When Ti diffusion by exchange with a vacancy in niobium nitride (Nb₂N) (P3̄1m, no. 162) (Nb-site species + V_Nb pair, chemical-potential range cut off by elemental precipitation or spontaneous vacancies, stability against other compounds not imposed) is calculated with RPBE on r2SCAN geometries (remark: the same calculation in r2SCAN missed its lab check; diffusion in real samples may be far faster), the Q with thermal equilibrium vacancies (Nb-rich limit) is 5.66 eV and the Q with thermal equilibrium vacancies (N-rich limit) is 4.44 eV.
We ran RPBE on r2SCAN geometries on Ir diffusion by exchange with a vacancy in Hf (P6₃/mmc, no. 194) (substitutional on the Hf site, paired with V_Hf) (remark: the same calculation in r2SCAN missed its lab check on differences between solutes) and found that its Q with thermal equilibrium vacancies is 2.93 eV and its activation energy of diffusion at a fixed vacancy concentration is 0.68 eV.
When Ir diffusion by exchange with a vacancy in intermetallic Ni₂Al₃ (P3̄m1, no. 164) (Al-site species + V_Al pair, chemical-potential range cut off by elemental precipitation or spontaneous vacancies, stability against other compounds not imposed) is calculated with RPBE on r2SCAN geometries (remark: the same calculation in r2SCAN missed its lab check; diffusion in real samples may be far faster), the Q with thermal equilibrium vacancies (Ni-rich limit) is 2.78 eV and the Q with thermal equilibrium vacancies (Al-rich limit) is 3.77 eV.
When Li migration by the vacancy mechanism in PtAl2 (Fm-3m) (on Al's site, paired with a vacancy of Al, rich limits set by the pure elements or spontaneous vacancies, ignoring other compounds) is calculated with optB86b-vdW on r2SCAN geometries (remark: the same calculation in r2SCAN missed its lab check; diffusion in real samples may be far faster), the Q with thermal equilibrium vacancies (Pt-rich limit) is 1.90 eV and the Q with thermal equilibrium vacancies (Al-rich limit) is 3.23 eV.
We ran optB86b-vdW on r2SCAN geometries on K diffusion by exchange with a vacancy in Cu (Fm3̄m, no. 225) (substitutional on the Cu site, paired with V_Cu) (remark: the same calculation in r2SCAN missed its lab check on differences between solutes) and found that its Q with thermal equilibrium vacancies is 1.21 eV and its activation energy of diffusion at a fixed vacancy concentration is 0.07 eV.
When Cd diffusion by exchange with a vacancy in ruthenium silicide (RuSi) (Pm3̄m, no. 221) (Si-site species + V_Si pair, chemical-potential range cut off by elemental precipitation or spontaneous vacancies, stability against other compounds not imposed) is calculated with PBEsol on r2SCAN geometries (remark: the same calculation in r2SCAN missed its lab check; may not be converged with the cell's size; diffusion in real samples may be far faster), the Q with thermal equilibrium vacancies (Ru-rich limit) is 2.37 eV and the Q with thermal equilibrium vacancies (Si-rich limit) is 3.29 eV.
When Co diffusion by exchange with a vacancy in molybdenum silicide (Mo₃Si) (Pm3̄n, no. 223) (Mo-site species + V_Mo pair, chemical-potential range cut off by elemental precipitation or spontaneous vacancies, stability against other compounds not imposed) is calculated with PBEsol on r2SCAN geometries (remark: the same calculation in r2SCAN missed its lab check; an upper bound; diffusion in real samples may be far faster), the Q with thermal equilibrium vacancies (Mo-rich limit) is 4.17 eV and the Q with thermal equilibrium vacancies (Si-rich limit) is 3.68 eV.
We ran optB86b-vdW on r2SCAN geometries on Cr diffusion by exchange with a vacancy in tantalum nitride (Ta₂N) (P3̄1m, no. 162) (Ta-site species + V_Ta pair, chemical-potential range cut off by elemental precipitation or spontaneous vacancies, stability against other compounds not imposed) (remark: the same calculation in r2SCAN missed its lab check; diffusion in real samples may be far faster) and found that its Q with thermal equilibrium vacancies (Ta-rich limit) is 5.28 eV and its Q with thermal equilibrium vacancies (N-rich limit) is 3.74 eV.
We ran r²SCAN on In diffusion by exchange with a vacancy in titanium carbide (TiC) (Fm3̄m, no. 225) (C-site species + V_C pair, chemical-potential range cut off by elemental precipitation or spontaneous vacancies, stability against other compounds not imposed) (remark: this method missed its lab check; diffusion in real samples may be far faster) and found that its Q with thermal equilibrium vacancies (Ti-rich limit) is 3.01 eV and its Q with thermal equilibrium vacancies (C-rich limit) is 3.81 eV.
When Os diffusion by exchange with a vacancy in hafnium carbide (HfC) (Fm3̄m, no. 225) (C-site species + V_C pair, chemical-potential range cut off by elemental precipitation or spontaneous vacancies, stability against other compounds not imposed) is calculated with r²SCAN (remark: this method missed its lab check; diffusion in real samples may be far faster), the Q with thermal equilibrium vacancies (Hf-rich limit) is 2.28 eV and the Q with thermal equilibrium vacancies (C-rich limit) is 3.72 eV.
When Os diffusion by exchange with a vacancy in niobium carbide (NbC) (Fm3̄m, no. 225) (C-site species + V_C pair, chemical-potential range cut off by elemental precipitation or spontaneous vacancies, stability against other compounds not imposed) is calculated with optB86b-vdW on r2SCAN geometries (remark: the same calculation in r2SCAN missed its lab check; diffusion in real samples may be far faster), the Q with thermal equilibrium vacancies (Nb-rich limit) is 2.31 eV and the Q with thermal equilibrium vacancies (C-rich limit) is 2.44 eV.
When Ge diffusion by exchange with a vacancy in hafnium nitride (HfN) (Fm3̄m, no. 225) (Hf-site species + V_Hf pair, chemical-potential range cut off by elemental precipitation or spontaneous vacancies, stability against other compounds not imposed) is calculated with r²SCAN (remark: this method missed its lab check; diffusion in real samples may be far faster), the Q with thermal equilibrium vacancies (Hf-rich limit) is 3.87 eV and the Q with thermal equilibrium vacancies (N-rich limit) is 2.98 eV.